Simulation summary

With r²SCAN, we obtain for CuGeAsS in R3m, rhombohedral a nearest-neighbour bond length d(Ge–S) of 2.22 Å, a nearest-neighbour bond length d(Cu–S) of 2.29 Å and a nearest-neighbour bond length d(Cu–As) of 2.39 Å. With r2SCAN+rVV10, we obtain for TaO2At in Cmcm a nearest-neighbour bond length d(Ta–O) of 1.93 Å and a nearest-neighbour bond length d(Ta–At) of 3.04 Å. Calculations on alpha-CaB₂H₈ in Fddd, orthorhombic with r²SCAN yield a nearest-neighbour bond length d(B–H) of 1.21 Å and a nearest-neighbour bond length d(Ca–H) of 2.31 Å. With r2SCAN+U+rVV10, we obtain for Ca3MnCl8 in R-3m a nearest-neighbour bond length d(Mn–Cl) of 2.58 Å and a nearest-neighbour bond length d(Ca–Cl) of 2.70 Å. Calculations on EuOBr in P4/nmm with r2SCAN+rVV10 yield a nearest-neighbour bond length d(Eu–O) of 2.29 Å and a nearest-neighbour bond length d(Eu–Br) of 3.18 Å. With r²SCAN, we obtain for NbP in P-6m2 a nearest-neighbour bond length d(Nb–P) of 2.54 Å. Calculations on Tl2FeCl2F2 in C2/m with r2SCAN+U+rVV10 yield a nearest-neighbour bond length d(Fe–F) of 1.95 Å, a nearest-neighbour bond length d(Fe–Cl) of 2.57 Å and a nearest-neighbour bond length d(Tl–F) of 2.62 Å. Calculations on 1T-ZrSe₂ with r2SCAN+rVV10 yield a nearest-neighbour bond length d(Zr–Se) of 2.69 Å. Calculations on BaYMn2O5 in P4/mmm with r2SCAN+U yield a nearest-neighbour bond length d(Mn–O) of 2.00 Å, a nearest-neighbour bond length d(Y–O) of 2.42 Å and a nearest-neighbour bond length d(Ba–O) of 2.78 Å. With r2SCAN+rVV10, we obtain for Bi₂SbTe₃ in P3̄m1, trigonal a Sb–Sb nearest-neighbor distance of 2.94 Å and a nearest-neighbour bond length d(Bi–Te) of 3.06 Å. With r²SCAN, we obtain for orthorhombic LaGaO3 in Pnma a nearest-neighbour bond length d(Ga–O) of 1.98 Å and a nearest-neighbour bond length d(La–O) of 2.41 Å. Calculations on PdNa₂Cl₆ in R3̄, rhombohedral with r2SCAN+rVV10 yield a nearest-neighbour bond length d(Pd–Cl) of 2.33 Å and a nearest-neighbour bond length d(Na–Cl) of 2.77 Å. Calculations on Re₂N in P6₃/mmc, hexagonal with r²SCAN yield a nearest-neighbour bond length d(Re–N) of 2.17 Å. With r2SCAN+rVV10, we obtain for SnIrCa in P4/nmm, tetragonal a nearest-neighbour bond length d(Ir–Sn) of 2.68 Å and a nearest-neighbour bond length d(Ca–Ir) of 3.09 Å. Calculations on Hf2InN in P63/mmc with r²SCAN yield a nearest-neighbour bond length d(Hf–N) of 2.25 Å and a nearest-neighbour bond length d(Hf–In) of 3.08 Å. With r2SCAN+rVV10, we obtain for MoMgO₄ in C2/c, monoclinic a nearest-neighbour bond length d(Mo–O) of 1.74 Å and a nearest-neighbour bond length d(Mg–O) of 2.04 Å. Calculations on SrS₂H₂ in P3̄m1, trigonal with r2SCAN+rVV10 yield a nearest-neighbour bond length d(H–S) of 1.34 Å and a nearest-neighbour bond length d(Sr–S) of 3.00 Å. With r2SCAN+rVV10, we obtain for ZrTiTe4 in P2/m a nearest-neighbour bond length d(Ti–Te) of 2.79 Å and a nearest-neighbour bond length d(Zr–Te) of 2.88 Å. With r²SCAN, we obtain for Mn₄ZnO₈ in R3̄m, rhombohedral a nearest-neighbour bond length d(Mn–O) of 1.91 Å and a nearest-neighbour bond length d(Zn–O) of 2.11 Å. With r²SCAN, we obtain for Al₃NiY in Pnma, orthorhombic a nearest-neighbour bond length d(Ni–Al) of 2.34 Å and a nearest-neighbour bond length d(Y–Al) of 3.02 Å. With r²SCAN, we obtain for PtFe₂Ba₃O₉ in C2/m, monoclinic a nearest-neighbour bond length d(Fe–O) of 1.84 Å, a nearest-neighbour bond length d(Pt–O) of 2.01 Å and a nearest-neighbour bond length d(Ba–O) of 2.76 Å. With r²SCAN, we obtain for Ta₄Sr₃O₁₂ in Im3̄, cubic a nearest-neighbour bond length d(Ta–O) of 2.00 Å and a nearest-neighbour bond length d(Sr–O) of 2.76 Å. Calculations on Ti₄SiN₃ in P6₃/mmc, hexagonal with r²SCAN yield a nearest-neighbour bond length d(Ti–N) of 2.08 Å and a nearest-neighbour bond length d(Ti–Si) of 2.66 Å. With r²SCAN, we obtain for rock-salt BaO a nearest-neighbour bond length d(Ba–O) of 2.77 Å. Calculations on In₃SbTe₂ in Immm, orthorhombic with r2SCAN+rVV10 yield a nearest-neighbour bond length d(In–Sb) of 3.00 Å and a nearest-neighbour bond length d(In–Te) of 3.05 Å. Calculations on AgBaSeF in P4/nmm, tetragonal with r²SCAN yield a nearest-neighbour bond length d(Ba–F) of 2.65 Å and a nearest-neighbour bond length d(Ag–Se) of 2.78 Å. Calculations on Zn5SeS4 in I-4m2 with r²SCAN yield a nearest-neighbour bond length d(Zn–S) of 2.34 Å and a nearest-neighbour bond length d(Zn–Se) of 2.43 Å. With r²SCAN, we obtain for GaRhHf in P6̄2m, hexagonal a nearest-neighbour bond length d(Rh–Ga) of 2.58 Å and a nearest-neighbour bond length d(Hf–Rh) of 2.77 Å. With r²SCAN, we obtain for TaCo₂LaBa₂O₈ in P4/mmm, tetragonal a nearest-neighbour bond length d(Ta–O) of 1.96 Å, a nearest-neighbour bond length d(Co–O) of 2.02 Å, a nearest-neighbour bond length d(La–O) of 2.54 Å and a nearest-neighbour bond length d(Ba–O) of 2.86 Å. With r2SCAN+rVV10, we obtain for IrPtTe₄ in P2/m, monoclinic a nearest-neighbour bond length d(Ir–Te) of 2.64 Å and a nearest-neighbour bond length d(Pt–Te) of 2.68 Å. With r²SCAN, we obtain for La2O2Se in P-3m1 a nearest-neighbour bond length d(La–O) of 2.40 Å and a nearest-neighbour bond length d(La–Se) of 3.14 Å. With r²SCAN, we obtain for RuCa₂O₄ in Pbca, orthorhombic a nearest-neighbour bond length d(Ru–O) of 1.96 Å and a nearest-neighbour bond length d(Ca–O) of 2.28 Å.